Simulation summary

Formula & System & Method & Remark & +1/-1 CTL referenced to the VBM of amorphous Al2O3 [eV] \\
\hline
V_O–H complex near the a-Al2O3/a-SiO2 interface & distance from interface 1 into the amorphous SiO2: 1.7 Å & HISS & one site in one model; the same calculation in HSE06 missed its lab check & 5.69 \\